We ran r²SCAN on the (100) ferrous sulphate surface (Pmn21) (11.9 Å thick) (remark: not the ground state) and found that its net magnetic moment is 0.67 μB per atom.